crystal, space group, theory, result
tetragonal Na2LaLuO4, I-4m2, GGA-PBE, shear modulus (Hill average) 45.27 GPa; Young's modulus (Hill average) 117.0 GPa; highest zone-centre vibration of the computed cell 438.1 cm⁻¹; energy of mixing from NaLaO2 and NaLuO2 in the I41/amd structure 28.07 meV/atom; longitudinal speed of sound in a polycrystal 5.067 km/s; hole mass (harmonic mean over directions) 1.087 m_e
monoclinic AlInGa2Sb4, Cm, MACE-MPA-0 (machine-learned potential), shear modulus (Hill average) 23.62 GPa; Young's modulus (Hill average) 60.77 GPa; highest zone-centre vibration of the computed cell 292.2 cm⁻¹; energy of mixing from InGaSb2 and AlGaSb2 in the Cm structure 1.439 meV/atom
HfSnS2Se2, Pm, PET-OMAD-S+D3(BJ) (machine-learned potential), shear modulus (Hill average) 24.76 GPa; Young's modulus (Hill average) 62.26 GPa
orthorhombic AlGa2As3, Cmc2_1, PET-MAD-S 1.6+D3(BJ) (machine-learned potential), shear modulus (Hill average) 40.24 GPa; Young's modulus (Hill average) 101.2 GPa; Poisson's ratio (Hill average) 0.257; Vickers hardness (empirical estimate) 6.076 GPa; longitudinal speed of sound in a polycrystal 5.062 km/s; transverse speed of sound in a polycrystal 2.893 km/s
trigonal Be2GaTi3, P-3m1, MACE-MPA-0 (machine-learned potential), shear modulus (Hill average) 44.65 GPa; Young's modulus (Hill average) 120.7 GPa; highest zone-centre vibration of the computed cell 407.0 cm⁻¹; energy of mixing from BeTi and GaTi in the Pm-3m structure -1.795 meV/atom; Poisson's ratio (Hill average) 0.352; longitudinal speed of sound in a polycrystal 6.444 km/s
Ni2GeSi, Pmc21, PET-OMat-S (machine-learned potential), shear modulus (Hill average) 56.17 GPa; Young's modulus (Hill average) 149.6 GPa
rhombohedral Mg2TiSiO6, R3, rigid-ion Morse (force field), shear modulus (Hill average) 98.79 GPa; Young's modulus (Hill average) 256.4 GPa; highest zone-centre vibration of the computed cell 883.6 cm⁻¹; energy of mixing from MgSiO3 and MgTiO3 in the R3c structure 15.12 meV/atom; Poisson's ratio (Hill average) 0.298; longitudinal speed of sound in a polycrystal 9.472 km/s
tetragonal Ba2SrCaTi4O12, I4/mmm, MACE-MPA-0 (machine-learned potential), shear modulus (Hill average) 98.43 GPa; Young's modulus (Hill average) 248.4 GPa; highest zone-centre vibration of the computed cell 731.6 cm⁻¹; Poisson's ratio (Hill average) 0.262; longitudinal speed of sound in a polycrystal 7.663 km/s; transverse speed of sound in a polycrystal 4.352 km/s